Calculated properties

An As_Al center (next to 4 Al and 8 Ni) in Al3Ni5 (#65) (on 1 of 12 sublattice sites) was studied in optB88-vdW, where its density of states N(E) averaged over approximately EF ± 0.4 eV equals 0.491 states/eV per atom.
PTeY2 (#160) was studied in HSE06 hybrid DFT, where its density of states N(E) averaged over approximately EF ± 0.4 eV equals 0.381 states/eV per atom.
Within r²SCAN+SOC, a Be_Si center in hexagonal yttrium disilicide (on 1 of 16 sublattice sites) is found to have a density of states N(E) averaged over approximately EF ± 0.4 eV of 0.485 states/eV per atom.
Sn5Te7 (#164) was studied in DFT-LDA, where its density of states N(E) averaged over approximately EF ± 0.4 eV equals 0.522 states/eV per atom.